Simulation summary

formula & symmetry & theory & bulk modulus in the Reuss approximation at 300 K computed with a machine-learned force field [GPa] \\
\hline
TbRe2AlC & Cmcm & PET-OMat, Reuss's bound at 300 K, on a structure that the potential relaxed and DFT didn't & 181.3 \\
ZrPtSn & F-43m, no. 216 & PET-OMAD, Reuss's bound at 300 K (on a structure that the potential relaxed and DFT didn't) & 132 \\
Hf$_{2}$WB$_{2}$ & P4/mbm, no. 127 & PET-OMAD, Reuss's bound at 300 K (on a structure that the potential relaxed and DFT didn't) & 193 \\
MoCoB4 & P-6m2 & a learned potential, Reuss's bound at 300 K, on a structure that the potential relaxed and DFT didn't & 257.1 \\